Mg at the Σ5 (310)[001] symmetric tilt grain boundary in fcc Rh, 1.09 solute atoms per nm²
functional: r²SCAN
remark: this method missed its lab check
min. E_seg, E(most stable segregation site) − E(most stable site in bulk Rh): -0.48 eV